First-principles data

At the PBEsol, quasi-harmonic to first order level, NdRu2BeC (space group Cmcm, #63) shows a DFT-PBEsol average linear TEC in the range 300–1000 K of 8.2 ×10⁻⁶ K⁻¹, a mean linear thermal expansivity at 300 K calculated with the PBEsol functional of 7.2 ×10⁻⁶ K⁻¹, an average Grüneisen parameter at 300 K (PBEsol) of 1.55 and a thermal pressure coefficient αK_T at 300 K (PBEsol) of 3.75 MPa/K.

According to PBEsol, quasi-harmonic to first order, YbPdAl (space group Pnma, #62) has a DFT-PBEsol average linear TEC in the range 300–1000 K of 13.7 ×10⁻⁶ K⁻¹, a mean linear thermal expansivity at 300 K calculated with the PBEsol functional of 13.0 ×10⁻⁶ K⁻¹, an average Grüneisen parameter at 300 K (PBEsol) of 1.62 and a thermal pressure coefficient αK_T at 300 K (PBEsol) of 3.43 MPa/K.